DFT results

We ran GGA-PBEsol on Pd2MnAl (space group I4/mmm) (remark: the magnetic order is undecided) and found that its magnetization M is 0.0 μB/atom.